First-principles data

According to EAM (force field), CoTa5 (Cmmm, orthorhombic) has a lowest optical phonon frequency at Γ (imaginary shown as negative) of 55.13 cm⁻¹.